Simulation summary

Li₂HgSnSeTe₃ (space group Cm, no. 8), +2.4% uniaxial strain along [010]; DFT-r2SCAN; lowest optical phonon frequency at Γ (imaginary shown as negative) 32.67 cm-1
titanium arsenide (TiAs) (space group P-6m2, no. 187), -2% biaxial strain in the (0001) plane; DFT-HSE06; lowest optical phonon frequency at Γ (imaginary shown as negative) 263.4 cm-1
CoAlSi (space group P2₁/m, no. 11); DFT-PBEsol; lowest optical phonon frequency at Γ (imaginary shown as negative) 181.7 cm-1; electron-phonon coupling strength λ 0.827; 300 K electron mean free path 4.992 nm
delta-tungsten carbide, -3% biaxial strain in the (11-20) plane; DFT-HSE06; lowest optical phonon frequency at Γ (imaginary shown as negative) 671.4 cm-1
Mo₂S₃Te (space group Pm, no. 6); r2SCAN+D3(BJ); lowest optical phonon frequency at Γ (imaginary shown as negative) 124.6 cm-1
Sr₃GaO (space group Pm-3m, no. 221); MACE-MPA-0 (machine-learned potential); lowest optical phonon frequency at Γ (imaginary shown as negative) 62.61 cm-1
Cd₂TiO₄ (space group C2/m, no. 12); DFT-r2SCAN; lowest optical phonon frequency at Γ (imaginary shown as negative) -138.1 cm-1; relative permittivity εr (electronic contribution, averaged over directions) 5.644; n_avg (long-wavelength limit, mean over directions) 2.376
Cd3Hg5S6Se2 (space group P3m1); PET-OMat-S (machine-learned potential); lowest optical phonon frequency at Γ (imaginary shown as negative) 15.00 cm-1